First-principles data

RPBE on r2SCAN geometries predicts that dissolved Mg in VN in P-6m2 (rich limits set by the pure elements or spontaneous vacancies, ignoring other compounds) (remark: the same calculation in r2SCAN missed its lab check; a structure wasn't relaxed in its final electronic state; this route is in doubt) has an activation energy for V-vacancy-mediated diffusion at equilibrium under V-rich conditions, referenced to the most stable site of 5.91 eV and an activation energy for V-vacancy-mediated diffusion at equilibrium under N-rich conditions, referenced to the most stable site of 3.96 eV.